First-principles data

Within DFT-LDA, ScGeSe3 (Cmc21) is found to have a DOS within ~0.2 eV of EF of 0.284 states/eV per atom.
Within WC, MnCoNi₂B₄ (Pm, #6) is found to have a DOS within ~0.2 eV of EF of 0.439 states/eV per atom, a DOS spin polarization near EF of -2.52 % and a maximum atom-resolved spin moment of 0.488 μB.
Sr₅Ag (P4/mmm, #123) ((100) biaxial strain, ε = -1%) was studied in HISS, where its DOS within ~0.2 eV of EF equals 0.926 states/eV per atom, its strain energy equals 0.883 meV per atom and its ⟨σ∥⟩ (tension positive) equals -0.333 GPa.
Zr₄Ir₂Co (R-3m, #166) (8 GPa) was studied in DFT (PBEsol), where its DOS within ~0.2 eV of EF equals 0.753 states/eV per atom, its DOS spin polarization near EF equals 17.32 % and its maximum atom-resolved spin moment equals 0.801 μB.
Within DFT (PBEsol), Hf₂PdN (Cmcm, #63) (+2% [100] uniaxial strain) is found to have a DOS within ~0.2 eV of EF of 0.636 states/eV per atom, a strain energy of 3.919 meV per atom and a uniaxial stress (tension positive) of 4.209 GPa.
Within r2SCAN+rVV10, PbHgTe₂ (Amm2, #38) (4 GPa) is found to have a DOS within ~0.2 eV of EF of 0.395 states/eV per atom and a Fermi-surface average of vF of 5.007 10⁵ m/s.
ZrNiGe (P4/nmm, #129) (5 GPa) was studied in r2SCAN meta-GGA, where its DOS within ~0.2 eV of EF equals 0.472 states/eV per atom.
Within AM05, Y₄CuZn (P4/mmm, #123) is found to have a DOS within ~0.2 eV of EF of 1.286 states/eV per atom.
IrPtNiSi₃ (Pmm2, #25) (constrained to the CoPtNiSi₃ lattice) was studied in DFT-LDA, where its DOS within ~0.2 eV of EF equals 0.461 states/eV per atom.
Within WC, Co3Pt5 (Pmm2) is found to have a DOS within ~0.2 eV of EF of 1.129 states/eV per atom, a DOS spin polarization near EF of -42.08 % and a maximum atom-resolved spin moment of 1.941 μB.
Pd₈TeS (P-4, #81) was studied in r2SCAN meta-GGA, where its DOS within ~0.2 eV of EF equals 0.458 states/eV per atom.
PtTaNbTe₆ (Cm, #8) (+3% biaxial strain parallel to (001), zero out-of-plane strain) was studied in HSE12s, where its DOS within ~0.2 eV of EF equals 0.183 states/eV per atom.
Ca₂VO₄ (I4/mmm, #139) was studied in r2SCAN+SOC, where its DOS within ~0.2 eV of EF equals 0.261 states/eV per atom, its maximum atom-resolved spin moment equals 0.956 μB and its maximum on-site orbital magnetic moment (absolute value) equals 0.023 μB.
CrTi₂HfN₄ (R3m, #160) was studied in OFR2, where its DOS within ~0.2 eV of EF equals 0.317 states/eV per atom, its DOS spin polarization near EF equals -22.17 % and its maximum atom-resolved spin moment equals 2.285 μB.
Within BEEF-vdW, FeNi₄Zn₃ (P4/mmm, #123) ((001) biaxial strain, ε = +2%) is found to have a DOS within ~0.2 eV of EF of 0.587 states/eV per atom, a DOS spin polarization near EF of -45.53 %, a maximum atom-resolved spin moment of 2.834 μB, a strain energy of 2.673 meV per atom and a ⟨σ∥⟩ (tension positive) of 1.855 GPa.
Within LAK, Mg2PdO3 (Immm) is found to have a DOS within ~0.2 eV of EF of 0.581 states/eV per atom.
MnFe (Cmme, #67) was studied in DFT-LDA, where its DOS within ~0.2 eV of EF equals 1.459 states/eV per atom, its Fermi-surface average of vF equals 2.422 10⁵ m/s, its DOS spin polarization near EF equals 36.96 % and its maximum atom-resolved spin moment equals 2.149 μB.
Within revTPSS, La2Ni4GeSb3 (P-4m2) (remark: doubtful) is found to have a DOS within ~0.2 eV of EF of 0.477 states/eV per atom.
Within r2SCAN-L, Mg₃TaO₄ (Cmmm, #65) is found to have a DOS within ~0.2 eV of EF of 0.324 states/eV per atom.
Within AM05, PbSnSe₃ (P4/mbm, #127) is found to have a DOS within ~0.2 eV of EF of 0.320 states/eV per atom.
Within AM05, TiZn7 (Fm-3m) is found to have a DOS within ~0.2 eV of EF of 0.676 states/eV per atom.
Within N12, Pd4Cd3Al (I4/mmm) (remark: doubtful: it relaxed to a cell whose proportions differ from the given one's by over 8%) is found to have a DOS within ~0.2 eV of EF of 0.393 states/eV per atom.
Within WC, YRu₂AsP (I4mm, #107) is found to have a DOS within ~0.2 eV of EF of 0.389 states/eV per atom.
Within DFT (PBEsol), TaW3Cu2 (Cmmm) (+1.5% uniaxial strain along [010]) is found to have a DOS within ~0.2 eV of EF of 0.672 states/eV per atom, a strain energy of 2.603 meV per atom and a uniaxial stress (tension positive) of 3.904 GPa.
Within r2SCAN meta-GGA, Hf₃AlC (Cmcm, #63) is found to have a DOS within ~0.2 eV of EF of 0.488 states/eV per atom.
Within WC, Ru₂Al₃ (I4/mmm, #139) (remark: doubtful: the average over energy may be far from the value at the Fermi level itself, and can even change the other way) is found to have a DOS within ~0.2 eV of EF of 0.262 states/eV per atom.
Pd4NiCuSn2 (Pmmm) was studied in HSE06 hybrid DFT, where its DOS within ~0.2 eV of EF equals 0.299 states/eV per atom, its shear modulus (VRH average) equals 53.23 GPa, its VRH Young's modulus equals 143.3 GPa, its polycrystalline Poisson's ratio ν (Hill average) equals 0.346, its longitudinal sound speed in the polycrystalline material equals 4.580 km s⁻¹ and its transverse acoustic velocity vT in polycrystalline form equals 2.223 km s⁻¹.
Ta₅Cr₂ (R-3m, #166) ((0001) biaxial strain, ε = +1.5%) was studied in WC, where its DOS within ~0.2 eV of EF equals 1.056 states/eV per atom.
HfV₂N (Cmmm, #65) (constrained to the HfTi₂N lattice) was studied in PBEsol+SOC, where its DOS within ~0.2 eV of EF equals 1.080 states/eV per atom, its maximum atom-resolved spin moment equals 0.283 μB and its maximum on-site orbital magnetic moment (absolute value) equals 0.017 μB.
Within BEEF-vdW, La2NiCuGe2 (P-6m2) (+1% biaxial strain in the (0001) plane) is found to have a DOS within ~0.2 eV of EF of 0.769 states/eV per atom.
Ga₂NP (R3m, #160) (8 GPa) was studied in vdW-DF3-opt2, where its DOS within ~0.2 eV of EF equals 0.078 states/eV per atom.
ScPt₅Sb (P4/mmm, #123) was studied in DFT (PBEsol), where its DOS within ~0.2 eV of EF equals 0.174 states/eV per atom.